Ca on Al's site in Ca2Al2O5 in Ima2 (site 4a at 0 0 0.49) was studied in r2SCAN with HSE06 band edges (remark: further charges may be stable), where its unpaired electrons (charge 0) equals 1 and its unpaired electrons (charge -1) equals 0.00.
the (211) cadmium diarsenide surface in I4122 (half a plane of Cd termination above As) was studied in r2SCAN+rVV10, where its work function equals 4.73 eV.